Simulation summary

compound; system; method; remark; base-10 logarithm of the equilibrium fractional coverage of the intact adsorbate at 250 °C, without reactions
amorphous HfO2 with 6.7 OH per nm²; "HfCl4 adsorbed on a full inhibitor layer of FC6H4NH2 (bound by FC6H4NH2 + OH* → C6H5NF* + H2O; 3.3 per nm²), less one molecule per cell,, 1.19 nm² cell, gas at 10 Pa"; transition-state theory on ωB97M-V//r2SCAN+rVV10; "not checked against measurements; one patch of a glass that a learned potential made; with estimated vibrations"; 0.0
amorphous TiO2 with 4.1×10¹⁴ OH/cm²; "TiCl4 adsorbed on a full inhibitor layer of acetylacetone (enol) (bound by Hacac + OH* → C5H7O2* + H2O; 2.0 per nm²), less one molecule per cell,, lateral cell area 1.46 nm², under 10 Pa of gas"; transition-state theory on rev-vdW-DF2//r2SCAN+rVV10; "not checked against measurements; a better pose may have been missed; one patch of a glass that a learned potential made; with estimated vibrations"; -6.5